1. W atom occupying an Mo site in amorphous Mo₂C, mean of the per-site values: DFT-r2SCAN (remark: a learned potential made the glass) Bader charge of W 0.55 e, Bader volume of W 14.9 Å³, magnetic moment of W 0 μB, distance from W to its nearest atom 2.16 Å
2. Al₂O₃/In₀.₅Ga₀.₅As(110), As atom (bonded to 1 Si at 2.34 Å, 1 Ga at 2.53 Å and 1 In at 2.72 Å; bonded to the added Si; 0.6 Å into the In0.5Ga0.5As from the interface) at a Ga dangling bond (backed by three As) with Si in place of the Ga (charge +2; 1.4 Å into the In0.5Ga0.5As from the interface) in a stack: r2SCAN ΔSCF on HSE06 geometries (remark: atoms' shifts narrowly missed their lab check; one small model of the interface; the alloy is an ordered stand-in) core-level As 3d binding-energy shift (relative to the same atom without the defect) 0.98 eV
3. hydrolytic Si–N scission by the acid H₃O⁺(aq) in a Si(NH₂)₂(OH)-NHSiH₃ cluster representing silicon nitride, 1 further explicit water, [etchant] = 1 M, associative path, not the lowest found: LC-ωPBE-D3(BJ)/SMD//B3LYP-D4 (remark: this method missed its lab check; with so few waters the barrier may be far off; ωB97M-V's Si-N barriers are far below those from measured etch rates) Gibbs energy barrier at 25 °C (largest rise from the reactants or any minimum reached first) 97.6 kJ/mol
4. MgO [Fm3̄m], B-on-Mg substitution adjacent to a Mg vacancy, charge -1, Cs symmetry, local vibrational mode: the 2nd highest of 4: HSE06 at r2SCAN's lattice (remark: its lab check passed, but had no case like this) harmonic wavenumber 1072 cm-1
5. CuAu-I ordered In₀.₅Ga₀.₅As, Si-on-Ga substitution adjacent to a Zn-on-Ga substitution, In and Ga in alternate (001) planes (the real alloy is mostly random), charge 0, Cs symmetry, local vibrational mode: the highest of 3: DFT-r2SCAN share of the mode's kinetic energy (on the defect's Si) 0.83, share of the mode's kinetic energy (on an As 2.38 Å from the defect's Si) 0.10, share of the mode's kinetic energy (on an As 2.41 Å from the defect's Si) 0.04, angle of the motion from the c axis (for the defect's Si) 77 degrees
6. Ga/Lu co-doped zinc-blende AlN (8.33% Ga and 8.33% Lu, as fractions of cation sites), no applied stress, one SQS realization with cell contents Al₄₀Ga₄Lu₄N₄₈: DFT-r2SCAN (remark: the same calculation in HSE06 missed its lab check) calculated band gap (counting any defect levels) 3.74 eV
7. perovskite BaZrO3 with 1 Y for Zr and 1 F for O in 8 formula units, lowest arrangement found, stress-free, space group Cm, pseudocubic axes a ≤ b ≤ c, single domain at 0 K and fixed strain: DFT (LDA) (remark: the same calculation in r2SCAN+rVV10 missed its lab check; the cell is polar, so this may be a frozen ferroelectric's response) lowest principal static permittivity 36.8, middle principal static permittivity 46.2, highest principal static permittivity 46.9
8. the reaction Ru(chd)(CO)3* → Ru(cyclo[CH2CHCHCHCHCH])(CO)3* + H* on Al-terminated RuAl(100) precovered with 6.2 CH3 per nm², 1.61 nm² cell, chd: 1,3-cyclohexadiene: RPBE//rev-vdW-DF2 (remark: the barrier may be too high, as the path starts above the reactants' lowest state; the reactant is unbound in this method, so this means little) activation barrier from the adsorbed reactant 4.42 eV
9. a 4-atom Mn cluster on bare β-Si3N4(0001), lowest form found, unreacted with the surface: r2SCAN+rVV10 (remark: this method missed its lab check; an atom lies within the surface; its magnetic state differs between methods; the surface is metastable, as it has a lower form; the flat form isn't level) energy to detach one atom as an isolated adatom -0.86 eV
10. FeAl [Pm-3m], in tension along [100], other stresses relaxed: DFT-r2SCAN (remark: not checked against measurements; a lower, probably false magnetic state was set aside; run without spin, though a magnetic state lies lower at the highest stress; approximate; only a few wavevectors were tested) true stress at the first instability (by a soft phonon) 9.30 GPa, engineering tensile strain at the first instability 5.4 %
11. theta-Al₂O₃, N-on-O substitution, charge +2, at a 3-fold site of O, C1 symmetry, local vibrational mode: the only one, mainly a stretch of O-N: DFT-r2SCAN share of the mode's kinetic energy (on the defect's N) 0.55, share of the mode's kinetic energy (on an O 1.40 Å from the defect's N) 0.42
12. In-Ga-Zn oxide (amorphous, 3:1:1 metal atomic ratio), O atom (bonded to 3 In and 1 Ga; 2.88 Å from the defect) at an O vacancy (charge 0; the missing O was bonded to 3 In; nearest metals In at 1.7 Å, In at 1.9 Å, In at 2.0 Å, In at 3.6 Å and Zn at 3.7 Å): LAK on r2SCAN geometries (remark: such values missed their lab check; a learned potential made the glass) quadrupole coupling C_Q of ¹⁷O 3.36 MHz